First-principles data

compound, space group, case, method, result
ScPt9Sn2, P4/mmm, "Bi substituting for Sn, 1 in 4", optB88-vdW, density of states within about 0.4 eV of the Fermi energy 0.442 states/eV per atom
SrPdRuGe2, I-4m2, -, PBEsol, average volume per atom 18.8 Å³/atom